Calculated properties

At the B3LYP-D4/C-PCM with no outer waters level, aqueous [Zr(C3H6NO2)(OH)3(H2O)] (distorted octahedral, singlet, ligand bound by 1 amine N and 1 carboxyl O; ligand, in any protonation state: L-alaninate) shows a zirconium–carboxyl oxygen bond length of 2.158 Å, a Zr–N(amine) distance of 2.391 Å, a shortest Zr–O(hydroxide) distance of 1.996 Å, a d_max(Zr–OH) of 2.010 Å and a Zr–Ow bond distance of 2.379 Å.